Calculated properties

Task: estimate the HSE06 result for a C atom (bonded to 3 Si at 1.78 to 1.81 Å; 2.0 Å from the defect's centre; 5.4 Å into the 4H-SiC from the interface) at a Si vacancy (charge -2; spin moment 2 μB; 3.8 Å into the 4H-SiC from the interface) in a stack of SiO2/4H-SiC(11-20) (remark: one small model of the interface).
Answer: net charge on C from ground-state IAO population analysis -1.12 e